formula; system; functional; remark; result
the reaction C6H6* → cyclo[CCHCHCHCHCH]* + H* on Cu(111); -; harmonic transition-state theory on optB88-vdW//rev-vdW-DF2; the same calculation in rev-vdW-DF2 missed its lab check on barriers; "log10(k_f/s⁻¹) at 200 °C -3.6; log10(k_f/s⁻¹) at 300 °C -0.8; log10(k_f/s⁻¹) at 400 °C 1.2; log10 of the reverse rate constant in s⁻¹ at 300 °C, per site at unit coverages 7.9; base-10 logarithm of the reactive sticking coefficient at 300 °C -10.2"
Al(CH3) + H → Al + CH4 (all species adsorbed on Rh(211)); -; harmonic transition-state theory on optB88-vdW//rev-vdW-DF2; the same calculation in rev-vdW-DF2 missed its lab check on barriers; "common logarithm of the rate constant of the forward reaction in s⁻¹ per site, at 200 °C and unit coverages -0.3; common logarithm of the rate constant of the forward reaction in s⁻¹ per site, at 300 °C and unit coverages 1.9; common logarithm of the rate constant of the forward reaction in s⁻¹ per site, at 400 °C and unit coverages 3.5; log10 of the reverse rate constant in s⁻¹ at 300 °C, per site at unit coverages 3.9"
elementary step Al(CH3)Cl2* + * → Al(CH3)Cl* + Cl* on Al3Ta(110) with Al termination; -; harmonic transition-state theory on r2SCAN+rVV10//rev-vdW-DF2; the same calculation in rev-vdW-DF2 missed its lab check on barriers; "log10(k_f/s⁻¹) at 200 °C 6.8; log10(k_f/s⁻¹) at 300 °C 7.9; log10(k_f/s⁻¹) at 400 °C 8.6; log10 of the reverse rate constant in s⁻¹ at 300 °C, per site at unit coverages 12.0; base-10 logarithm of the reactive sticking coefficient at 300 °C 0.0"
transfer of one CH3CH(CH2)CH3 group from adsorbed Al(CH3CH(CH2)CH3)2F to the Al-terminated γ-TiAl(110) surface (leaving adsorbed Al(CH3CH(CH2)CH3)F); -; harmonic transition-state theory on r2SCAN+rVV10//rev-vdW-DF2; "the same calculation in rev-vdW-DF2 missed its lab check on barriers; the slab's lower magnetic state isn't used"; "log10(k_f/s⁻¹) at 200 °C 11.0; log10(k_f/s⁻¹) at 300 °C 11.3; log10(k_f/s⁻¹) at 400 °C 11.5; log10 of the reverse rate constant in s⁻¹ at 300 °C, per site at unit coverages 11.1; base-10 logarithm of the reactive sticking coefficient at 300 °C 0.0"
CH2CCCCH* + O* → CHCCCCH* + OH* on Mo(110); -; harmonic transition-state theory on optB88-vdW//rev-vdW-DF2; the same calculation in rev-vdW-DF2 missed its lab check on barriers; "common logarithm of the rate constant of the forward reaction in s⁻¹ per site, at 200 °C and unit coverages -3.2; common logarithm of the rate constant of the forward reaction in s⁻¹ per site, at 300 °C and unit coverages -0.4; common logarithm of the rate constant of the forward reaction in s⁻¹ per site, at 400 °C and unit coverages 1.5; log10 of the reverse rate constant in s⁻¹ at 300 °C, per site at unit coverages 6.2"
reaction Ru(tmm)* + O* → Ru* + CH2C(CH2)CH2O* on Ru(10-15); tmm: trimethylenemethane; harmonic transition-state theory on rev-vdW-DF2; "this method missed its lab check on barriers; only an estimate, as no saddle converged"; "common logarithm of the rate constant of the forward reaction in s⁻¹ per site, at 200 °C and unit coverages -11.0; common logarithm of the rate constant of the forward reaction in s⁻¹ per site, at 300 °C and unit coverages -6.9; common logarithm of the rate constant of the forward reaction in s⁻¹ per site, at 400 °C and unit coverages -4.0; log10 of the reverse rate constant in s⁻¹ at 300 °C, per site at unit coverages 4.0"
surface reaction SiHF_ads → SiH_ads + F_ads on NiSi(111), Ni/Si termination; -; harmonic transition-state theory on rev-vdW-DF2; "this method missed its lab check on barriers; the surface itself rearranges"; "log10(k_f/s⁻¹) at 200 °C 8.5; log10(k_f/s⁻¹) at 300 °C 9.1; log10(k_f/s⁻¹) at 400 °C 9.6; log10 of the reverse rate constant in s⁻¹ at 300 °C, per site at unit coverages 1.6"
SiBr2I* → SiBr2* + I* on the Si-terminated tetragonal WSi2(112) surface; -; harmonic transition-state theory on RPBE//rev-vdW-DF2; -; "log10(k_f/s⁻¹) at 200 °C 8.1; log10(k_f/s⁻¹) at 300 °C 8.8; log10(k_f/s⁻¹) at 400 °C 9.4; log10 of the reverse rate constant in s⁻¹ at 300 °C, per site at unit coverages 5.6"
the reaction SiHI3* → SiHI2* + I* on Si-terminated CoSi2(111); -; harmonic transition-state theory on rev-vdW-DF2; this method missed its lab check on barriers; "log10(k_f/s⁻¹) at 200 °C 9.0; log10(k_f/s⁻¹) at 300 °C 9.7; log10(k_f/s⁻¹) at 400 °C 10.2; log10 of the reverse rate constant in s⁻¹ at 300 °C, per site at unit coverages -2.7; base-10 logarithm of the reactive sticking coefficient at 300 °C -2.3"
CH3N(CH2)CHCN(CH3)CH3* + O* → CH3N(CH)CHCN(CH3)CH3* + OH* on Co(0001); -; harmonic transition-state theory on RPBE//rev-vdW-DF2; -; "common logarithm of the rate constant of the forward reaction in s⁻¹ per site, at 200 °C and unit coverages 0.3; common logarithm of the rate constant of the forward reaction in s⁻¹ per site, at 300 °C and unit coverages 2.5; common logarithm of the rate constant of the forward reaction in s⁻¹ per site, at 400 °C and unit coverages 4.1; log10 of the reverse rate constant in s⁻¹ at 300 °C, per site at unit coverages 4.0"
reaction Rh(Cp)* + H* → Rh* + CpH* on Si-terminated MnP-type RhSi(011) (axes b < a < c); -; harmonic transition-state theory on r2SCAN+rVV10//rev-vdW-DF2; "the same calculation in rev-vdW-DF2 missed its lab check on barriers; the path may rise further; only an estimate, as no saddle converged"; "common logarithm of the rate constant of the forward reaction in s⁻¹ per site, at 200 °C and unit coverages -13.6; common logarithm of the rate constant of the forward reaction in s⁻¹ per site, at 300 °C and unit coverages -9.1; common logarithm of the rate constant of the forward reaction in s⁻¹ per site, at 400 °C and unit coverages -6.0; log10 of the reverse rate constant in s⁻¹ at 300 °C, per site at unit coverages 1.3"
elementary step AlF2* + * → AlF* + F* on RuAl(100) with Al termination; -; harmonic transition-state theory on optB88-vdW//rev-vdW-DF2; the same calculation in rev-vdW-DF2 missed its lab check on barriers; "log10(k_f/s⁻¹) at 200 °C 7.3; log10(k_f/s⁻¹) at 300 °C 8.3; log10(k_f/s⁻¹) at 400 °C 9.0; log10 of the reverse rate constant in s⁻¹ at 300 °C, per site at unit coverages 11.1"
reaction TiCpNCl* → TiCpN* + Cl* on N/Ti-terminated TiN(100); -; harmonic transition-state theory on r2SCAN+rVV10//rev-vdW-DF2; the same calculation in rev-vdW-DF2 missed its lab check on barriers; "log10(k_f/s⁻¹) at 200 °C 0.3; log10(k_f/s⁻¹) at 300 °C 2.5; log10(k_f/s⁻¹) at 400 °C 4.1; log10 of the reverse rate constant in s⁻¹ at 300 °C, per site at unit coverages 8.6"
decomposition step of surface-bound cyclic CH(SiH3)CHCHCHCH to cyclic CH(SiH2)CHCHCHCH plus adsorbed H on Co/Si-terminated CoSi(100); -; harmonic transition-state theory on rev-vdW-DF2; "this method missed its lab check on barriers; the barrier may be too low, as DFT didn't follow the whole path; it probably has a faster way to split"; "log10(k_f/s⁻¹) at 200 °C 12.1; log10(k_f/s⁻¹) at 300 °C 12.4; log10(k_f/s⁻¹) at 400 °C 12.5; log10 of the reverse rate constant in s⁻¹ at 300 °C, per site at unit coverages 7.3; base-10 logarithm of the reactive sticking coefficient at 300 °C 0.0"
formation of Ni(TMEDA)Cl* and Al(CH3)3Cl* from Ni(TMEDA)Cl2* and Al(CH3)3* over Al/Ni-terminated NiAl(110); tmeda: tetramethylethylenediamine; harmonic transition-state theory on rev-vdW-DF2; "this method missed its lab check on barriers; close to its periodic image, so may depend on the cell's size; the path may rise further; only an estimate, as no saddle converged; further bonds break past the saddle"; "common logarithm of the rate constant of the forward reaction in s⁻¹ per site, at 200 °C and unit coverages 8.8; common logarithm of the rate constant of the forward reaction in s⁻¹ per site, at 300 °C and unit coverages 9.3; common logarithm of the rate constant of the forward reaction in s⁻¹ per site, at 400 °C and unit coverages 9.7; log10 of the reverse rate constant in s⁻¹ at 300 °C, per site at unit coverages 3.3"
elementary step COH* + * → CO* + H* on TaSi2(10-12) with Si termination; -; harmonic transition-state theory on RPBE//rev-vdW-DF2; -; "log10(k_f/s⁻¹) at 200 °C 7.9; log10(k_f/s⁻¹) at 300 °C 8.7; log10(k_f/s⁻¹) at 400 °C 9.3; log10 of the reverse rate constant in s⁻¹ at 300 °C, per site at unit coverages -0.9"
reaction Ta((CH3)3CN)(N(CH3)2)(NH)* → Ta((CH3)3CN)(NH)* + N(CH3)2* on N-terminated ε-TaN(10-11); -; harmonic transition-state theory on RPBE//rev-vdW-DF2; "the saddle has no imaginary mode on a rigid slab; the barrier may be too low, as DFT didn't follow the whole path"; "log10(k_f/s⁻¹) at 200 °C -0.9; log10(k_f/s⁻¹) at 300 °C 1.3; log10(k_f/s⁻¹) at 400 °C 2.9; log10 of the reverse rate constant in s⁻¹ at 300 °C, per site at unit coverages 5.3"
reaction Ru(OH)* + H* → Ru* + H2O* on Ru/Si-terminated CsCl-type RuSi(110); -; harmonic transition-state theory on r2SCAN+rVV10//rev-vdW-DF2; "the same calculation in rev-vdW-DF2 missed its lab check on barriers; the saddle is only one stage's, and another may be higher; DFT didn't follow the whole path"; "common logarithm of the rate constant of the forward reaction in s⁻¹ per site, at 200 °C and unit coverages 0.8; common logarithm of the rate constant of the forward reaction in s⁻¹ per site, at 300 °C and unit coverages 2.8; common logarithm of the rate constant of the forward reaction in s⁻¹ per site, at 400 °C and unit coverages 4.2; log10 of the reverse rate constant in s⁻¹ at 300 °C, per site at unit coverages 6.7"
the reaction SiClF* → SiCl* + F* on Si-terminated C49-TiSi2(021) (axes a < c < b); -; harmonic transition-state theory on optB88-vdW//rev-vdW-DF2; the same calculation in rev-vdW-DF2 missed its lab check on barriers; "log10(k_f/s⁻¹) at 200 °C 3.8; log10(k_f/s⁻¹) at 300 °C 5.4; log10(k_f/s⁻¹) at 400 °C 6.5; log10 of the reverse rate constant in s⁻¹ at 300 °C, per site at unit coverages 4.3"
the reaction AlH(CH3)2* + RhF6* → AlH(CH3)2F* + RhF5* on Al/Rh-terminated RhAl(110); -; harmonic transition-state theory on RPBE//rev-vdW-DF2; "a bond is so stretched that an adsorbate may be little more than its pieces; only an estimate, as no saddle converged"; "common logarithm of the rate constant of the forward reaction in s⁻¹ per site, at 200 °C and unit coverages 6.5; common logarithm of the rate constant of the forward reaction in s⁻¹ per site, at 300 °C and unit coverages 7.4; common logarithm of the rate constant of the forward reaction in s⁻¹ per site, at 400 °C and unit coverages 8.0"
the reaction (CH3)2NNH2* → CH3N(CH2)NH2* + H* on Ir(111); -; harmonic transition-state theory on r2SCAN+rVV10//rev-vdW-DF2; the same calculation in rev-vdW-DF2 missed its lab check on barriers; "log10(k_f/s⁻¹) at 200 °C 6.7; log10(k_f/s⁻¹) at 300 °C 7.9; log10(k_f/s⁻¹) at 400 °C 8.7; log10 of the reverse rate constant in s⁻¹ at 300 °C, per site at unit coverages 2.8; base-10 logarithm of the reactive sticking coefficient at 300 °C 0.0"
reaction Al(N(CH3)2)* → Al* + N(CH3)2* on Al-terminated θ-CuAl2(001); -; harmonic transition-state theory on RPBE//rev-vdW-DF2; -; "log10(k_f/s⁻¹) at 200 °C 8.3; log10(k_f/s⁻¹) at 300 °C 9.2; log10(k_f/s⁻¹) at 400 °C 9.8; log10 of the reverse rate constant in s⁻¹ at 300 °C, per site at unit coverages 8.2"
surface reaction Hf(NH)I_ads → Hf(NH)_ads + I_ads on HfN(100), Hf/N termination; -; harmonic transition-state theory on optB88-vdW//rev-vdW-DF2; "the same calculation in rev-vdW-DF2 missed its lab check on barriers; the program warned about an electronic state; close to its periodic image, so may depend on the cell's size"; "log10(k_f/s⁻¹) at 200 °C 4.8; log10(k_f/s⁻¹) at 300 °C 6.1; log10(k_f/s⁻¹) at 400 °C 7.1; log10 of the reverse rate constant in s⁻¹ at 300 °C, per site at unit coverages 11.7"
Ir(CH2CHCH2)(CO)2* → Ir(CO)2* + CH2CHCH2* on Si-terminated IrSi(011) (b < a < c); -; harmonic transition-state theory on r2SCAN+rVV10//rev-vdW-DF2; the same calculation in rev-vdW-DF2 missed its lab check on barriers; "log10(k_f/s⁻¹) at 200 °C 11.6; log10(k_f/s⁻¹) at 300 °C 11.8; log10(k_f/s⁻¹) at 400 °C 12.0; log10 of the reverse rate constant in s⁻¹ at 300 °C, per site at unit coverages 3.4"
surface reaction CH2OH_ads → CH2_ads + OH_ads on Mo3Si(110), Si termination; -; harmonic transition-state theory on rev-vdW-DF2; this method missed its lab check on barriers; "log10(k_f/s⁻¹) at 200 °C 8.4; log10(k_f/s⁻¹) at 300 °C 9.3; log10(k_f/s⁻¹) at 400 °C 9.8; log10 of the reverse rate constant in s⁻¹ at 300 °C, per site at unit coverages 1.1"
SiH2I2(ads) → SiHI2(ads) + H(ads) on Ni-terminated δ-Ni2Si(100) (axes b < a < c); -; harmonic transition-state theory on r2SCAN+rVV10//rev-vdW-DF2; "the same calculation in rev-vdW-DF2 missed its lab check on barriers; an adsorbate has partly split; it probably has a faster way to split"; "log10(k_f/s⁻¹) at 200 °C 12.2; log10(k_f/s⁻¹) at 300 °C 12.3; log10(k_f/s⁻¹) at 400 °C 12.4"
CCCCC* → CCC* + C2* on Si-terminated PtSi(011) (b < a < c); -; harmonic transition-state theory on optB88-vdW//rev-vdW-DF2; "the same calculation in rev-vdW-DF2 missed its lab check on barriers; a much lower path may exist"; "log10(k_f/s⁻¹) at 200 °C -14.2; log10(k_f/s⁻¹) at 300 °C -9.5; log10(k_f/s⁻¹) at 400 °C -6.1"
reaction SiCl* + H* → HCl* + Si* on Si-terminated hexagonal MoSi2(10-11); -; harmonic transition-state theory on r2SCAN+rVV10//rev-vdW-DF2; the same calculation in rev-vdW-DF2 missed its lab check on barriers; "common logarithm of the rate constant of the forward reaction in s⁻¹ per site, at 200 °C and unit coverages -7.5; common logarithm of the rate constant of the forward reaction in s⁻¹ per site, at 300 °C and unit coverages -3.9; common logarithm of the rate constant of the forward reaction in s⁻¹ per site, at 400 °C and unit coverages -1.4; log10 of the reverse rate constant in s⁻¹ at 300 °C, per site at unit coverages 7.3"
CH2* + O* → CH* + OH* on W(110); -; harmonic transition-state theory on RPBE//rev-vdW-DF2; -; "common logarithm of the rate constant of the forward reaction in s⁻¹ per site, at 200 °C and unit coverages 1.1; common logarithm of the rate constant of the forward reaction in s⁻¹ per site, at 300 °C and unit coverages 3.2; common logarithm of the rate constant of the forward reaction in s⁻¹ per site, at 400 °C and unit coverages 4.7; log10 of the reverse rate constant in s⁻¹ at 300 °C, per site at unit coverages 6.7"
C2H5* + O* → CH3CH* + OH* on Ni(111); -; harmonic transition-state theory on optB88-vdW//rev-vdW-DF2; the same calculation in rev-vdW-DF2 missed its lab check on barriers; "common logarithm of the rate constant of the forward reaction in s⁻¹ per site, at 200 °C and unit coverages 1.2; common logarithm of the rate constant of the forward reaction in s⁻¹ per site, at 300 °C and unit coverages 3.3; common logarithm of the rate constant of the forward reaction in s⁻¹ per site, at 400 °C and unit coverages 4.8; log10 of the reverse rate constant in s⁻¹ at 300 °C, per site at unit coverages 2.7"
dissociation of SiBr3Cl* into SiBr3* and Cl* on the Si-terminated TiSi(210) surface (lattice parameters b < c < a); -; harmonic transition-state theory on r2SCAN+rVV10//rev-vdW-DF2; "the same calculation in rev-vdW-DF2 missed its lab check on barriers; the path may rise further; only an estimate, as no saddle converged"; "log10(k_f/s⁻¹) at 200 °C 9.8; log10(k_f/s⁻¹) at 300 °C 10.2; log10(k_f/s⁻¹) at 400 °C 10.5; log10 of the reverse rate constant in s⁻¹ at 300 °C, per site at unit coverages -6.0; base-10 logarithm of the reactive sticking coefficient at 300 °C -0.7"